1. (101) face of alpha-cristobalite SiO2 carrying 4.9 hydroxyls per square nanometre as single silanols, surface O atom (bonded to Si, and to Hf of the adsorbate; 0.2 Å above the adsorbate-free surface's top heavy atom) beside the adsorbed product of the step O-H* + Hf(MeCp)2Me(OMe) → O-Hf(MeCp)2(OMe)* + CH4, coverage 0.61 per nm²: PBEsol ΔSCF on r²SCAN+rVV10 geometries (remark: its lab check passed, but had no case like this; the product may have lower forms) O 1s BE (vs. E_vac of the adsorbate-free surface, one-point calibration to experiment) 536.50 eV, O 1s relative binding energy (substrate line set to zero) -1.44 eV